CaRu2Sn2B (space group P4/mmm)
functional: r²SCAN
real permittivity ε′ at 633 nm: 5.8
imaginary part of the dielectric function at 633 nm: 14

Zr3NiRhIrAl3 (space group P-6)
functional: r²SCAN
real permittivity ε′ at 633 nm: 5.7
imaginary part of the dielectric function at 633 nm: 25

Sc2RuGe2 (space group No. 12)
functional: r²SCAN
real permittivity ε′ at 633 nm: 5.8
imaginary part of the dielectric function at 633 nm: 17

AgInTiTe3 (space group No. 11)
functional: r2SCAN+rVV10
real permittivity ε′ at 633 nm: 11
imaginary part of the dielectric function at 633 nm: 19

CaMg3Ga (space group No. 11)
functional: r²SCAN
real permittivity ε′ at 633 nm: -9.0
imaginary part of the dielectric function at 633 nm: 27

Sc5S2 (space group C2/c)
functional: r²SCAN
real permittivity ε′ at 633 nm: -0.05
imaginary part of the dielectric function at 633 nm: 12

SrCaAuAl (space group No. 38)
functional: r²SCAN
real permittivity ε′ at 633 nm: -8.5
imaginary part of the dielectric function at 633 nm: 8.9

VMn2Zn (space group P4/mmm)
functional: r²SCAN
real permittivity ε′ at 633 nm: 14
imaginary part of the dielectric function at 633 nm: 20

La2CuS4 (space group No. 11)
functional: r²SCAN
real permittivity ε′ at 633 nm: 7.2
imaginary part of the dielectric function at 633 nm: 1.6

Pt9InAl2 (space group No. 123)
functional: r²SCAN
real permittivity ε′ at 633 nm: 8.3
imaginary part of the dielectric function at 633 nm: 39

MgAl3 (space group No. 194)
functional: r²SCAN
real permittivity ε′ at 633 nm: -53
imaginary part of the dielectric function at 633 nm: 25

YScRuSi2 (space group No. 119)
functional: r²SCAN
real permittivity ε′ at 633 nm: 3.7
imaginary part of the dielectric function at 633 nm: 24

Sc2NiIr3 (space group No. 166)
functional: r²SCAN
real permittivity ε′ at 633 nm: -7.9
imaginary part of the dielectric function at 633 nm: 35

Pt4B (space group No. 141)
functional: r²SCAN
real permittivity ε′ at 633 nm: -7.5
imaginary part of the dielectric function at 633 nm: 15

TiTa2NbB4 (space group No. 25)
functional: r²SCAN
real permittivity ε′ at 633 nm: 1.5
imaginary part of the dielectric function at 633 nm: 20

Mg3Ag13 (space group No. 99)
functional: r²SCAN
real permittivity ε′ at 633 nm: -18
imaginary part of the dielectric function at 633 nm: 2.0

LaY2Mg3 (space group No. 123)
functional: r²SCAN
real permittivity ε′ at 633 nm: -4.4
imaginary part of the dielectric function at 633 nm: 17

BaAl2Si2 (space group No. 139)
functional: r²SCAN
real permittivity ε′ at 633 nm: 2.8
imaginary part of the dielectric function at 633 nm: 20

SrPt (space group No. 194)
functional: r²SCAN
real permittivity ε′ at 633 nm: 0.67
imaginary part of the dielectric function at 633 nm: 4.8

Ni3AgSb8 (space group No. 148)
functional: r²SCAN
real permittivity ε′ at 633 nm: -4.2
imaginary part of the dielectric function at 633 nm: 38

Sc2Ru3Si4 (space group No. 15)
functional: r²SCAN
real permittivity ε′ at 633 nm: 17
imaginary part of the dielectric function at 633 nm: 21

HfTa5C5 (space group No. 12)
functional: r²SCAN
real permittivity ε′ at 633 nm: 5.5
imaginary part of the dielectric function at 633 nm: 18

SrNi4SbAs2 (space group No. 123)
functional: r²SCAN
real permittivity ε′ at 633 nm: -6.2
imaginary part of the dielectric function at 633 nm: 10

Ag2Au3Al2 (space group No. 12)
functional: r²SCAN
real permittivity ε′ at 633 nm: -6.5
imaginary part of the dielectric function at 633 nm: 18